Calculated properties

| crystal | space group | functional | remark | density [g/cm³] |
|---|---|---|---|---|
| Ga$_{4}$Au$_{3}$Sr$_{2}$Si | P-4m2 | DFT-r2SCAN | - | 8.49 |
| Ni2PdPtSn2 | P4mm | DFT-r2SCAN | elastically unstable | 11.4 |